DFT results

Formula, Space group, Functional, Volume [Å³ per atom]
Zn2Cd8SeS7Te2, C2, PBEsol, 25.6